Calculated properties

Si3Ge (Fmm2, No. 42); r2SCAN meta-GGA; modulus of rigidity (Hill average) 49.62 GPa; Hill Young's modulus EH 124.1 GPa; Poisson's ratio (Hill) 0.250; vL (polycrystal) 7.077 km s⁻¹; transverse acoustic velocity vT in polycrystalline form 4.083 km s⁻¹; elastic Debye temperature θD 482.5 K
Bi3Al4W4Sb (Imm2, No. 44); PET-OMat-S (machine-learned potential); modulus of rigidity (Hill average) 94.62 GPa; Hill Young's modulus EH 228.5 GPa; maximum zone-centre vibrational frequency of the computational cell 307.7 cm⁻¹; mixing energy relative to WAlBi and WAlSb in the I4mm structure 6.771 meV per atom
AuCoAs2S2 (P2_1, No. 4); MACE-MPA-0 (machine-learned potential); modulus of rigidity (Hill average) 64.76 GPa; Hill Young's modulus EH 162.6 GPa
YScInN3 (Amm2); PET-MAD-S 1.6 (machine-learned potential); modulus of rigidity (Hill average) 60.68 GPa; Hill Young's modulus EH 159.6 GPa; maximum zone-centre vibrational frequency of the computational cell 584.5 cm⁻¹; mixing energy relative to YSc2N3 and YIn2N3 in the Cmcm structure 0.921 meV per atom